Sr4P2ClBr in P2/m, La substituting for Sr (next to 1 Br, 2 Cl and 3 P), 1 in 16 | r²SCAN | lattice constant a 7.656 Å | lattice constant b 4.426 Å | lattice constant c 7.667 Å | mean distance from the doped site to its 6 nearest neighbours 3.099 Å | change in volume per atom -1.419 %
TiSnSSe3 in Pm | r2SCAN+D3(BJ) | lattice constant a 6.024 Å | lattice constant b 3.637 Å | lattice constant c 6.483 Å | density 5.093 g/cm³ | mean distance to the nearest neighbour 2.551 Å | β of the conventional cell 91.08 °
CrRhNi2 in P4/mmm | GGA-PBEsol | lattice constant a 3.565 Å | lattice constant c 3.623 Å
BaAg2Zn2 in I4/mmm | r²SCAN | lattice constant a 4.789 Å | lattice constant c 10.09 Å | density 6.942 g/cm³ | mean distance to the nearest neighbour 2.822 Å | shortest distance between two atoms 2.634 Å
Ca10Bi4O3 in I4/mmm | GGA-PBEsol | lattice constant a 4.729 Å | lattice constant c 36.28 Å
CsIO3 in Pmn21, S substituting for O (5-fold site), 1 in 18 | HSE | lattice constant a 6.836 Å | lattice constant b 4.761 Å | lattice constant c 6.914 Å | mean distance from the doped site to its nearest neighbour 2.269 Å | change in volume per atom 5.738 %
BaBi3 in Pm-3m | r²SCAN | lattice constant a 5.140 Å
Sc2N in R-3m | r²SCAN | lattice constant a 3.222 Å | lattice constant c 32.20 Å
Y3Zn2Ga4 in C2/m | r²SCAN | lattice constant a 10.63 Å | lattice constant b 4.312 Å | lattice constant c 8.361 Å
Cu2ZnSiSe4 in Pmn21, Ca substituting for Cu, 1 in 8 | r²SCAN | lattice constant a 7.911 Å | lattice constant b 6.893 Å | lattice constant c 6.466 Å | mean distance from the doped site to its 4 nearest neighbours 2.776 Å | change in volume per atom 4.296 %
InCl3, Zn substituting for In in a sheet, 1 in 8 | r²SCAN | lattice constant a 6.424 Å | height between the outermost atoms 2.908 Å | mean distance from the doped site to its 6 nearest neighbours 2.435 Å | change in area per atom -1.313 %
SrZrAs2O8 in C2/m, Si(As), substituted fraction x = 1/6 | HSE | lattice constant a 8.659 Å | lattice constant b 5.580 Å | lattice constant c 7.542 Å | mean distance from the doped site to its 4 nearest neighbours 1.631 Å | change in volume per atom -0.423 %
Mg2VO4 in Fd-3m, Cr(Mg), substituted fraction x = 1/16 | r²SCAN | lattice constant a 8.327 Å | mean distance from the doped site to its 6 nearest neighbours 2.011 Å | change in volume per atom -0.006 %
Na2YbCdSb2 in Pmc21, Ag(Cd), substituted fraction x = 1/4 | GGA-PBEsol | lattice constant a 4.561 Å | lattice constant b 9.085 Å | lattice constant c 7.638 Å | mean distance from the doped site to its 4 nearest neighbours 2.840 Å | change in volume per atom -1.350 %
SrO2 in Cmcm, Mg(Sr), 25% Mg doping | HSE | lattice constant a 4.188 Å | lattice constant b 8.221 Å | lattice constant c 4.890 Å | mean distance from the doped site to its 8 nearest neighbours 2.397 Å | change in volume per atom -19.58 %
Ir2RhGa6 in P-3m1 | r²SCAN | lattice constant a 4.161 Å | lattice constant c 10.10 Å
AlB2As3 in I-4m2 | r²SCAN | lattice constant a 3.558 Å | lattice constant c 15.67 Å
trirutile Ta2VO6, Te(Ta), substituted fraction x = 1/8 | r²SCAN (remark: not the ground state) | lattice constant a 4.760 Å | lattice constant c 9.257 Å | mean distance from the doped site to its 6 nearest neighbours 2.148 Å | change in volume per atom 1.088 %
Li2MnF5 in C2/c, Ti substituting for Mn, 1 in 4 | GGA-PBEsol | lattice constant a 10.03 Å | lattice constant b 5.054 Å | lattice constant c 7.357 Å | mean distance from the doped site to its 4 nearest neighbours 1.864 Å | change in volume per atom 1.930 %
Ca2La4As3N2 in I4/mmm | r²SCAN | lattice constant a 4.864 Å | lattice constant c 24.14 Å
Li4Ca2MgSi2N6 in C2/m, Pb(Li), substituted fraction x = 1/12 | HSE | lattice constant a 6.306 Å | lattice constant b 9.760 Å | lattice constant c 5.688 Å | mean distance from the doped site to its 7 nearest neighbours 2.618 Å | change in volume per atom 8.370 %
B2 IrAl in Pm-3m, V substituting for Ir, 1 in 16 | r²SCAN | lattice constant a 2.997 Å | mean distance from the doped site to its 8 nearest neighbours 2.613 Å | change in volume per atom 0.377 %
BS2 in P21/c, Te(S) (site 2 of 4), 6.25% Te doping | r2SCAN+D3(BJ) | lattice constant a 6.983 Å | lattice constant b 10.51 Å | lattice constant c 7.837 Å | mean distance from the doped site to its nearest neighbour 2.138 Å | change in volume per atom 3.128 %
Hg3S2Se in Cc | r²SCAN | lattice constant a 7.361 Å | lattice constant b 12.76 Å | lattice constant c 7.357 Å | density 7.590 g/cm³ | mean distance to the nearest neighbour 2.582 Å | β of the conventional cell 109.4 °